Formula & Symmetry & Case & Method & Remark & Result \\
\hline
PtAgCu$_{2}$ & No. 123 & - & HSE06 & doubtful: it includes the strain energy of another functional's geometry & energy of formation -0.09 eV per atom \\
Cd$_{4}$Zn$_{2}$S$_{5}$Te & No. 156 & neutral vacant Zn site (Va$_{Zn}$) (next to 4 S), 36-atom cell & r2SCAN & doubtful: the moment doesn't fit the electron count, so bands are partly filled on this k-mesh & calculated widest gap near the Fermi level 1.230 eV; calculated gap between filled and empty levels 0.000 eV \\
ordered Mg$_{0.25}$Cd$_{0.125}$Zn$_{0.625}$O & No. 156 & neutral vacant Cd site (Va$_{Cd}$), 64-atom cell & r²SCAN+D4 & doubtful: the moment doesn't fit the electron count, so bands are partly filled on this k-mesh & net spin moment of the cell 1.707 μB; largest spin moment on one atom 0.755 μB \\
BaCu$_{8}$P$_{4}$ & No. 2 & Au dopant on a Cu site (Au$_{Cu}$) (11-fold site), 1 in 16 & r2SCAN & - & substitution energy 0.64 eV \\
GeC & P2/m & sheet, 3 layers & r²SCAN+D3(BJ) & - & cleavage energy 0.45 J/m² \\
LuInO3 & Pnma & Al substituting for In, 1 in 8 & HSE12+SOC & - & calculated widest gap near the Fermi level 4.835 eV; calculated gap between filled and empty levels 4.835 eV \\
YbPt$_{3}$ & No. 221 & (111)-oriented surface, 9.3 Å film & HISS & - & density of states within about 0.2 eV of the Fermi level 0.867 states/eV per atom \\
SnTiO$_{3}$ & No. 2 & Ga dopant on a Ti site (Ga$_{Ti}$), 1 in 6 & vdW-DF-cx & doubtful: it includes the strain energy of another functional's geometry & substitution energy 4.67 eV \\
ordered GeS$_{0.25}$Se$_{0.75}$ & No. 7 & Cl dopant on a Se site (Cl$_{Se}$) (site 2 of 3), 1 in 12 & BEEF-vdW & doubtful: it includes the strain energy of another functional's geometry & substitution energy 0.30 eV \\
Hf$_{4}$Cr$_{2}$CN$_{5}$ & No. 164 & - & PBEsol+DMFT & - & largest lasting moment of a d shell in the paramagnet 2.722 μB; largest instantaneous moment of a d shell 3.010 μB \\
Co5NiGa6 & Cmmm & (010) surface, 18.1 Å film & HISS & doubtful: it includes the strain energy of another functional's geometry & surface energy 0.69 J/m² \\
ZrRhAl$_{5}$ & No. 123 & - & r²SCAN+SOC & - & density of states within about 0.4 eV of the Fermi level 0.295 states/eV per atom \\